DFT results

At the GGA-PBEsol level, Na2 Pt3 Se1 [R3̄m] shows a magnetic moment per atom of 0.00 μB per atom.